Calculated properties

Formula  Symmetry  System  Functional  Result
CsO4Br  I4_1/amd, tetragonal  neutral vacancy on the Br sublattice, 24-atom simulation cell, with respect to the elemental phases  TM  energy of formation 0.59 eV
Y2PdAg  P4/mmm, tetragonal  -  PET-MAD-S 1.6 (machine-learned potential)  B0 71 GPa